Simulation summary

## Br6Cl2Li6Pd (space group I4/mmm, no. 139)
r2SCAN results
heat of formation: -1.52 eV per atom

## BaO3S (space group P21/m, no. 11)
r2SCAN+rVV10 results
heat of formation: -2.42 eV per atom
observed: formation enthalpy -282.6 kcal/mol (298 K)

## trigonal Bi2Pt (space group P31m, no. 157)
r2SCAN results
heat of formation: -0.22 eV per atom

## Bi4CoNiO8 (space group P-1, no. 2)
r2SCAN+U results
heat of formation: -1.26 eV per atom

## CoK2MnS4 (space group C2, no. 5)
r2SCAN results
heat of formation: -1.01 eV per atom

## CsCaCo4As4 (space group P4/mmm)
r2SCAN results
heat of formation: -0.47 eV per atom

## B3Li4N3Se2 (space group R32, no. 155)
r2SCAN results
heat of formation: -1.36 eV per atom

## MoSi (space group P213, no. 198)
r2SCAN results
heat of formation: -0.32 eV per atom